Compound & Case & Theory & Remark & log₁₀ of the uptake selectivity ratio, oxidized TiN over SiO$_2$, at 150 °C & log₁₀ of the uptake selectivity ratio, oxidized TiN over SiO$_2$, at 250 °C & log₁₀ of the uptake selectivity ratio, oxidized TiN over SiO$_2$, at 350 °C \\
\hline
TiN(111), with a full layer of O in the places of the next N, and H on one O in three versus amorphous SiO2 with 4.1 OH per nm² & initial uptake of HfCl4 after the inhibitor trimethoxy(propyl)silane (100 Pa; a full layer wherever it stays), precursor at 10 Pa & transition-state theory on r²SCAN+rVV10 (no better than guessing on published processes) & this method missed its lab check on sticking probabilities; first steps on ideal surfaces, not a film's selectivity; one patch of a glass that a learned potential made; the slab has a lower form; this approach missed its lab check on selectivity; uptake on oxidised TiN may be too high & -5.7 & -5.7 & 0.0 \\